DFT results

Compound & Space group & System & Method & DOS near E$_F$ (about ±0.2 eV) [states/eV per atom] & E$_{strain}$ [meV per atom] & Average in-plane stress (tensile positive) [GPa] \\
\hline
Hf$_4$ZrN$_5$ & #166 & (0001) in-plane biaxial strain of -1% & DFT (PBE) & 0.313 & 3.382 & -4.737 \\